Calculated properties

Task: estimate the DD-PBE0 on HSE06 geometries result for zirconium-site lanthanum neighboring hafnium-site tungsten in HZO (Pc, no. 7) (polar orthorhombic phase, Hf and Zr in alternate (001) planes, charge 0, spin 1/2, about C1 symmetry, nucleus: Zr with 7 O at 2.03 to 2.26 Å, 3.46 Å from the atom with the most spin) (remark: hardly checked against measurements for such a metal; the isotropic part is numerically unsure by about 3 MHz; the isotropic part lacks core polarization).
Answer: isotropic ⁹¹Zr hyperfine coupling a -8.35 MHz

Task: estimate the DD-PBE0 on HSE06 geometries result for zirconium-site aluminum neighboring zirconium-site gallium in monoclinic zirconia (P21/c, no. 14) (charge -1, spin 1/2, about C1 symmetry, nucleus: Zr with 7 O at 2.03 to 2.29 Å, 2.23 Å from the atom with the most spin) (remark: this charge is never the stable one; the isotropic part is numerically unsure by about 3 MHz; the isotropic part lacks core polarization).
Answer: isotropic ⁹¹Zr hyperfine coupling a 7.11 MHz

Q: What does PBEsol on HSE06 geometries give for silicon-site aluminum neighboring silicon-site aluminum in zircon-type ZrSiO4 (charge -1, spin 1/2, about Cs symmetry, nucleus: Zr with 8 O at 2.11 to 2.34 Å, 2.34 Å from the atom with the most spin) (remark: this charge is never the stable one; the isotropic part is numerically unsure by about 3 MHz; the isotropic part lacks core polarization)?
A: The isotropic ⁹¹Zr hyperfine coupling a is 4.17 MHz.